Computed values

AlTlPAs (P-4m2)
functional: hybrid DFT (HSE06)
lowest zone-center optical phonon frequency (negative if imaginary): 39.74 cm^-1

Ag2Ga2S3Te (C2), -1.5% biaxial strain in the (010) plane
functional: hybrid DFT (HSE06)
lowest zone-center optical phonon frequency (negative if imaginary): 33.02 cm^-1

InGaAl3Sb5 (R3m)
functional: DFT (r2SCAN)
lowest zone-center optical phonon frequency (negative if imaginary): 32.04 cm^-1
orientation-averaged phonon thermal conductivity at room temperature: 18.87 W m⁻¹ K⁻¹
phonon thermal conductivity κph in the plane normal to c at room temperature: 22.55 W m⁻¹ K⁻¹
average lattice thermal conductivity of the isotopically pure crystal at room temperature: 19.25 W m⁻¹ K⁻¹

ordered Ba0.5Ca0.5ZnSn (P-3m1)
functional: PET-OMat-S (machine-learned potential)
lowest zone-center optical phonon frequency (negative if imaginary): 42.87 cm^-1

Zn2MgO3 (I4/mmm), -0.8% isotropic strain within the (001) plane
functional: DFT-PBEsol
lowest zone-center optical phonon frequency (negative if imaginary): 125.2 cm^-1
orientation-averaged phonon thermal conductivity at room temperature: 13.29 W m⁻¹ K⁻¹
phonon thermal conductivity κph in the plane normal to c at room temperature: 14.79 W m⁻¹ K⁻¹
average lattice thermal conductivity of the isotopically pure crystal at room temperature: 13.50 W m⁻¹ K⁻¹

Ba2TlKBr6 (R3), using the KTlPb2Br6 cell parameters
functional: DFT (r2SCAN)
lowest zone-center optical phonon frequency (negative if imaginary): 24.77 cm^-1

HgCu2Bi (Pmmn)
functional: hybrid DFT (HSE06)
lowest zone-center optical phonon frequency (negative if imaginary): 25.49 cm^-1

SiSn (P63mc)
functional: DFT-PBEsol
lowest zone-center optical phonon frequency (negative if imaginary): 43.69 cm^-1